{"formula": "HfSr₂S₄", "sg": "Pbca, No. 61", "xc": "HSE", "calculated Eg [eV]": 2.41}
{"formula": "Bi₂Sb₂Te₃Se₃", "sg": "R3m, No. 160", "xc": "HSE", "calculated minimum direct energy gap [eV]": 0.58, "calculated band gap including spin-orbit coupling [eV]": 0.00}
{"formula": "akimotoite (MgSiO3)", "sg": "R-3", "xc": "r²SCAN", "shear modulus [GPa]": 134, "Young's modulus [GPa]": 333, "measured": "shear modulus 132 GPa (ilmenite structure, 298 K, isotropic average); MgSiO3 (phase not stated): Young's modulus 90 GPa (ceramic)"}
{"formula": "Nb₄O₅", "sg": "P4₂/nmc, No. 137", "xc": "HSE", "calculated Eg [eV]": 0.87}
{"formula": "MoCu₆O₈", "sg": "Pm3̄, No. 200", "xc": "r²SCAN", "calculated Eg [eV]": 0.40}
{"formula": "Ir₅CoSc₂B₂(211)", "sg": "P4/mbm, No. 127", "case": "spin-paired calculation", "xc": "r²SCAN", "surface energy [J/m^2]": 2.28}
{"formula": "Ga₂Se₃ (gallium(III) selenide)", "sg": "P6₁, No. 169", "xc": "the study of doping limits (r2SCAN, against HSE06's band edges)", "n-type doping limit below the CBM [eV]": 0.05, "p-type Fermi level limit above Ev [eV]": -0.07}
{"formula": "CoNd₂BaO₅", "sg": "Immm, No. 71", "xc": "HSE06, on the structure from r2SCAN", "optical dielectric constant": 4.24}